Simulation summary

Crystal & Symmetry & Case & Functional & Remark & Result \\
\hline
amorphous In-Ga-Zn-O (In:Ga:Zn = 2:2:1) & - & O atom (bonded to 1 In, 1 Ga and 1 Zn; 3.74 Å from the defect) at interstitial H (charge -1; as a hydroxyl; nearest metals Ga at 2.3 Å, In at 2.7 Å, Ga at 2.9 Å, In at 2.9 Å and Ga at 2.9 Å) & DFT-r2SCAN & such values missed their lab check; a learned potential made the glass; metals trap two of the electrons, and in HSE06 such forms are almost never as stable as charge +1 & ¹⁷O C_Q 5.36 MHz; asymmetry parameter of the nuclear quadrupole interaction 0.22 \\
the reaction W((CH3)3CN)(N(CH3)2)* → W(N(CH3)2)* + (CH3)3CN* on Si-terminated tetragonal WSi2(112) & - & - & harmonic transition-state theory on rev-vdW-DF2 & this method missed its lab check on barriers & 200 °C forward rate constant, log10(k/s⁻¹) -4.6; 300 °C forward rate constant, log10(k/s⁻¹) -1.7; 400 °C forward rate constant, log10(k/s⁻¹) 0.4; log10 of the backward rate constant in site⁻¹ s⁻¹ at 300 °C and unit coverages -0.4 \\
AlH3(N(CH3)3) adsorbed on Mo(110) precovered with 10.7 F per nm² & - & 1.12 nm² cell & rev-vdW-DF2 & the layer rearranges into a higher form than its reference, and a lower one may exist; an adsorbed state may be short-lived; it may split as it lands; the layer has a lower arrangement that the search missed & sum of net atomic Bader charges over the adsorbate 0.32 e; change in work function due to adsorption -1.83 eV; upper end of the adsorbate's harmonic vibrational spectrum 3045 1/cm \\
(111) surface of iridium with 25% of its fcc hollows occupied by oxygen in a 2×2 superstructure & - & surface Ir atom (bonded to 9 Ir, and to N of the adsorbate; 1.2 Å below the adsorbate-free surface's top heavy atom) beside adsorbed atomic N, surface concentration Γ = 0.98 nm⁻² & RPBE ΔSCF on r2SCAN+rVV10 geometries & - & Ir 4f7/2 binding energy (referenced to the Fermi level, calibrated to one measured line) 60.57 eV; ΔE_B(Ir 4f7/2) relative to the substrate line -0.24 eV \\
bare W(110) & - & reaction HfCpCl3 → Hf(C5H5)Cl2* + Cl* (HfCpCl3 = trichloro(cyclopentadienyl)hafnium), 1.13 nm² cell, gas at 10 Pa & transition-state theory on optB88-vdW//r2SCAN+rVV10 & r2SCAN+rVV10 missed its lab check on sticking probabilities; an upper limit; no saddle was found; the adsorbed molecule has a nearly broken bond & log10(net TOF / s⁻¹) at 150 °C, without competing reactions 4.1; log10(net TOF / s⁻¹) at 250 °C, without competing reactions 4.1; log10(net TOF / s⁻¹) at 350 °C, without competing reactions 4.1; log10(net TOF / s⁻¹) at 450 °C, without competing reactions 3.9 \\
4H-SiC & P63mc & F on C's site next to a vacancy of C, 4H polytype, charge +2, spin 1/2, on the quasi-cubic site of C and the quasi-cubic site of C, about C1 symmetry, nucleus: C with 4 Si at 1.86 to 1.90 Å, 4.85 Å from the atom with the most spin & PBEsol on HSE06 geometries & - & isotropic ¹³C hyperfine coupling constant 21.5 MHz; dipolar ¹³C hyperfine coupling constant T (A∥ = a_iso + 2T) 4.55 MHz; net spin within the atom's Voronoi cell 0.048 electrons \\
methylated silica glass (SiCOH) with three Si atoms for every two methyl groups (simulation cell Si27C18O45H54) & - & reaction Si-O + H2O → Si-OH + H-O of one molecule with one Si-O bond, single typical site: bond length 1.63 Å, Si under attack with 3 O and 1 C neighbors, departing O with 2 Si neighbors and a bond angle of 145° & PBE0-D3(BJ) on r2SCAN+rVV10 geometries & the same calculation in r2SCAN+rVV10 missed its lab check on reaction energies; the glass is a bond-switching model & product-state energy with the free molecule plus empty glass as the zero of energy (negative = more stable) 0.01 eV \\
gas-phase dissociative ionization e⁻ + Mo(NCMe)2 → Mo(NCMe)⁺ (rearranged) + MeCN + 2 e⁻ & - & NCMe: acetonitrile & CCSD(T)//ωB97X-D3(BJ) & not checked against measurements & 0 K thermochemical limit for the reaction 6.04 eV \\
trimethylsilylated α-cristobalite SiO2(101) with 2.4 OSiMe3 and 2.4 OH per nm² & - & etch step (*O)Si(CH3)3 + FNO(g) → (*O)SiF(CH3)2 + CH3(NO)(g) (FNO replacing CH3), 1.63 nm² surface cell & transition-state theory on r2SCAN+rVV10 & this method missed its lab check on barriers; a lower path may exist & log10 of the rate per vacant site in s⁻¹ for barrier crossing from the gas phase, 1 Torr and 25 °C -18.4; log10 of the rate per vacant site in s⁻¹ for barrier crossing from the gas phase, 1 Torr and 250 °C -10.3; log10 of the rate per vacant site in s⁻¹ for barrier crossing from the gas phase, 1 Torr and 600 °C -5.8; lg(k/s⁻¹) at 25 °C, reactant already adsorbed -10.1 \\
amorphous phase of InGaZnO4 (3 K/ps quench) & - & O atom (bonded to 2 In and 2 Ga at 1.85 to 2.39 Å), pristine, quenched model 3 & LAK on r2SCAN geometries & such values missed their lab check; a learned potential made the glass; the sign means little, as η is near 1 & ¹⁷O C_Q 3.06 MHz \\
TiO2 in the rutile structure with Ti partially replaced by Mg and Sb (1 and 2, respectively, in 8 formula units) & - & lowest-energy configuration found, zero stress, space group Imm2, ideal rutile axes a ≤ b & DFT (LDA) & the same calculation in r2SCAN+rVV10 missed its lab check; the cell is polar, so this may be a frozen ferroelectric's response; undoped rutile TiO2 comes out much too soft & soft-mode frequency along the a axis 54 1/cm; soft-mode frequency along the b axis 54 1/cm; soft-mode frequency ω_s in the c direction 163 1/cm; relative weight of the soft mode in the phonon part of the permittivity (E ∥ a) 0.58; soft-mode fraction of the ionic dielectric constant along b 0.58; soft-mode fraction of the ionic dielectric tensor component ε_ion,cc 0.13 \\
SiO2 on the {0001} faces of 4H-SiC & - & C atom (bonded to 4 Si at 1.85 to 1.90 Å; 3.4 Å from the defect's centre; 0.7 Å into the 4H-SiC from the interface at the C face (000-1) of 4H-SiC) at interstitial H (charge -1; 1.7 Å into the amorphous SiO2 from the interface at the C face (000-1) of 4H-SiC) in a stack & DFT-HSE06 & one small model of the interface; atoms move off their sites & IAO partial charge on C in the ground state -1.11 e \\
amorphous SnZnO_x with Sn/Zn = 2/1 (atomic ratio) & - & - & DD-PBE0 & a learned potential made the glass; not checked against measurements & high-frequency relative permittivity (ε_∞) 3.83 \\
fcc Rh asymmetric tilt GB (Σ = 5, boundary planes (740) and (810), tilt axis [001]) & - & - & RPBE & the same calculation in r2SCAN missed its lab check & grain boundary energy 1.402 J/m² \\
zinc blende GaN with Sb on 25% of the cation sites & - & stress-free, one quasi-random Ga36Sb12N48 cell & r2SCAN+rVV10 & not checked against measurements & a-axis lattice parameter 4.657 angstrom \\
wurtzite-structure GaN with 16.7% of its cation sites occupied by Y & - & zero stress, single Ga40Y8N48 SQS, homogeneous polarization switching via the nonpolar h-BN-like phase & HSE06 on r2SCAN+rVV10 geometries & - & calculated VBM–CBM gap (at the transition state) 2.36 eV \\
surface-chlorinated monoclinic HfO2(-111) (Cl coverage: 9.2 atoms/nm²) & - & reaction Hf(HCOO)* + 3 Cl* → Hf vacancy + HfCl3(HCOO)(g) at a top Hf atom (originally bonded to 4 O and 3 Cl), 1.31 nm² surface cell & r2SCAN+rVV10 & not checked against measurements; a state may be metastable; includes the strain of a crowded layer; may include a rearrangement of the surface & E_des of the etch product 2.36 eV \\
gaseous WH2Cl⁺ & - & triplet, cation of: chlorodihydridotungsten & ωB97X-D3(BJ) & - & zero-point vibrational energy (ZPVE) 0.376 eV \\
gas-phase bond cleavage in NiOBr⁻ yielding NiO + Br⁻ & - & - & ωB97M-V//ωB97X-D3(BJ) & not checked against measurements & ΔE_diss(0 K) 3.07 eV \\
GeSi3 & P-4m2 & interstitial Al, an ordered alloy & DFT-HSE06 & - & nearest-neighbour Al–Si distance, charge state +1 2.48 angstrom \\
amorphous In-Ga oxide (In:Ga = 3:1) & - & In atom (bonded to 6 O; 2.97 Å from the defect) at interstitial H (charge -1; as H on metal; nearest metals In at 1.8 Å, In at 2.0 Å, Ga at 2.8 Å, In at 3.0 Å and Ga at 3.1 Å) & HSE06 on r2SCAN geometries & such values missed their lab check, which had only other elements; a learned potential made the glass; usually not the lowest form at this charge & quadrupole coupling constant C_Q of ¹¹⁵In 213 MHz \\
hydroxylated anatase TiO2(001), with 4.7 terminal OH per nm², after adsorbing 1.6 HCl per nm² & - & reaction HCl(g) → HCl(surface, split or whole), 1.28 nm² cell & r2SCAN+rVV10 & not checked against measurements & mean differential reaction energy over the range from zero to this coverage -1.11 eV; ΔE_r averaged over the coverage interval starting at 0.8 nm⁻² and ending at this coverage -1.17 eV \\
reaction LuH(g) → Lu(g) + H(g) & - & - & ωB97M-V//ωB97X-D3(BJ) & not checked against measurements; includes a large, rough spin-orbit shift; an atom's spin-orbit lowering may be too small & 0 K bond dissociation energy 3.14 eV \\
Ta(OH)2⁺ + OH⁻ channel in the electron-impact ion-pair dissociation of gas-phase Ta(OH)3 & - & - & CCSD(T)//ωB97X-D3(BJ) & not checked against measurements; a ground state's spin is unsure & 0 K thermochemical limit for the reaction 10.57 eV \\
aqueous Ga(OH)2(H2O)-AsH2 + HBr reaction (Ga–As cleavage, GaAs cluster model) & - & 1 M pre-complexed etchant, +3 explicit H2O, new metal-ligand bond forms first & ωB97M-V/SMD//B3LYP-D4 & this method missed its lab check; the metal has fewer neighbors than in many solids, so may react far more easily than its film; the metal may hold too few waters; ωB97M-V's barriers on metals are below measured ones & gas-phase electronic contribution to the activation free energy at 25 °C 114.1 kJ mol⁻¹; continuum solvation contribution to ΔG‡ at 25 °C -29.4 kJ mol⁻¹; contribution of the zero-point energy change to the free energy of activation at 25 °C -11.3 kJ mol⁻¹; thermal correction to ΔH‡ at 25 °C (ZPE not included) -3.4 kJ mol⁻¹; −TΔ‡S (25 °C) 8.7 kJ mol⁻¹ \\
gas-phase dissociative ionization e⁻ + PH2Et → PH2 + C2H5⁺ + 2 e⁻ & - & - & B2GP-PLYP-D3(BJ)//ωB97X-D3(BJ) & not checked against measurements & 0 K thermochemical limit for the reaction 10.94 eV \\
Si-I & - & Cu_Si, net magnetization 1 μB (q = 0), 0 μB (q = -1) & DFT-r2SCAN & the spin is unsure; such values missed their lab check & Franck–Condon relaxation energy in charge state 0 after a vertical transition from charge state -1 0.05 eV; S (q = 0, from the q = -1 geometry) 3.2; effective vibrational quantum ħΩ at charge 0 along the generalized coordinate Q between charge states 0 and -1 16 meV; Franck–Condon relaxation energy in charge state -1 after a vertical transition from charge state 0 0.09 eV; S (q = -1, from the q = 0 geometry) 4.7; effective vibrational quantum ħΩ at charge -1 along the generalized coordinate Q between charge states 0 and -1 18 meV \\
gas-phase dissociation RuH3⁺ (rearranged) → RuH2⁺ (rearranged) + H & - & - & ωB97M-V//ωB97X-D3(BJ) & not checked against measurements & ΔE_diss(0 K) 2.16 eV \\
gas-phase reaction SnMe2(OMe)2 → SnMe2(OMe) + OMe & - & - & PBE0-D3(BJ) & - & Sn-O bond distance to the departing ligand in the reactant complex 1.974 angstrom; total Wiberg-Mayer bond order to the leaving ligand 0.69; relaxed stretching force constant of the bond being broken 305 N/m; Bader fragment charge of the leaving ligand before dissociation -0.67 e; D_e (frozen fragment geometries) 349 kJ mol⁻¹ \\
bare Cu(111) surface & - & N atom (in C6H18N3Ti; bonded to 2 C and Ti; one of 3 alike) of the adsorbed product of the step Ti(NMe2)4 → Ti(NMe2)3* + NMe2*, surface concentration Γ = 1.14 nm⁻² & r2SCAN on r2SCAN+rVV10 geometries & the product may have lower forms & Bader charge on N in the ground state -1.24 e; final-state Bader charge of N, including the core-hole charge -1.19 e; ΔN_Bader of the adsorbate (core-hole state minus ground state, overestimates charge transfer) 0.67 \\
F2 on F-terminated wurtzite ZnO(10-10), 11.9 F per nm² & - & coverage 0.75 per nm², reacted: split into 2 × F (on Zn), 1 F-F bond opened & rev-vdW-DF2//r2SCAN+rVV10 & not checked against measurements; the surface is metastable, as it has a lower form; other products may be lower & energy change on reactive adsorption of the gas-phase molecule (negative if exothermic) -3.02 eV \\
homogeneous gas reaction in which ZrCl4 and SiH2I2 swap ligands to yield ZrCl3I and SiH2ClI & - & - & ωB97M-V//ωB97X-D3(BJ) & - & Eckart-barrier tunneling enhancement factor at the highest saddle point at 100 °C 1; Eckart-barrier tunneling enhancement factor at the highest saddle point at 200 °C 1; Eckart-barrier tunneling enhancement factor at the highest saddle point at 300 °C 1; Eckart-barrier tunneling enhancement factor at the highest saddle point at 400 °C 1 \\